When Ga7NSb6 [I-4m2, no. 119] (on the lattice of Ga7NAs6) is calculated with PET-OMAD-S (machine-learned potential) (remark: without LO-TO splitting), the top zone-centre optical mode is 431 cm^-1.
When Ga4Ni3CoGe4 [I-42m, no. 121] is calculated with hybrid DFT (HSE06), the ΔE_f is -0.20 eV per atom.
When Ga3Fe4 [I4/mmm, no. 139] (on the lattice of Fe4Al3) is calculated with DFT (LDA), the computed electronic band gap is 0.00 eV.
When ordered PbSe0.8Te0.2 [I4/mmm, no. 139] is calculated with DFT (r2SCAN), the hole eff. mass (directional harmonic avg.) is 0.162 m_0.
We ran DFT (PBEsol) on HgCdMgS3 [P3m1, no. 156] and found that its Debye temperature (elastic) is 214.4 K.
We ran DFT (LDA) on Rb2TeO4 [I-42m, no. 121] and found that its volume per atom is 27.3 A^3/atom.
When IrCoSc8 [P-1, no. 2] is calculated with DFT (r2SCAN), the ΔE_f is -0.30 eV per atom.
We ran DD-PBE0 on BiCsF4 [P4/mmm, no. 123] and found that its computed electronic band gap is 6.35 eV.
We ran r2SCAN-L on Ni2Ce3O6 [I4/mmm, no. 139] (remark: doubtful) and found that its magnetization M is 0.34 μ_B/atom.
We ran hybrid DFT (HSE06) on CuAg2RbS2 [I4/mmm, no. 139] (on the lattice of RbNa2CuS2) and found that its mean nearest-neighbor separation is 2.574 Å and its mean bond length between the Ag site and its 4 nearest neighbours is 2.764 Å.
When PtPbZrS6 [P3m1, no. 156] is calculated with r2SCAN+rVV10+SOC, the hole eff. mass (directional harmonic avg.) is 1.869 m_0.
We ran PET-OMat-S (machine-learned potential) on Heusler Co2MnGe (at 5 GPa) and found that its min. optical phonon freq. at Γ (imag. as negative) is 224.1 cm^-1.
We ran DFT (r2SCAN) on MoWNbC3 [Amm2, no. 38] and found that its e-ph coupling constant is 0.550 and its mean free path of electrons at 300 K is 4.706 nm.
When AgPdO2 [Pmmm, no. 47] is calculated with hybrid DFT (HSE06), the D(E) averaged from about 0.2 eV below to about 0.2 eV above E_F is 0.212 states/eV per atom and the Fermi-surface average of v_F is 4.933 10⁵ m/s.
When ordered Cd0.5Zn0.5Se0.25Te0.75 [P3m1, no. 156] is calculated with PET-OMat-S (machine-learned potential), the compression modulus is 39 GPa.
We ran DFT (PBEsol) on Hf2N2Se [Immm, no. 71] and found that its volume per atom is 17.1 A^3/atom.